Simulation summary

ordered GeTe<sub>0.5</sub>Se<sub>0.5</sub> (P4/mmm, No. 123), +0.5% uniaxial strain along [110] | LDA | energy relative to the unstrained cell 0.284 meV/atom | uniaxial stress, positive in tension 0.937 GPa
D023 MnPd3 (I4/mmm), -4.5% biaxial strain in the (001) plane | SevenNet-0 (machine-learned potential) | energy relative to the unstrained cell 22.85 meV/atom | mean in-plane stress, positive in tension -6.186 GPa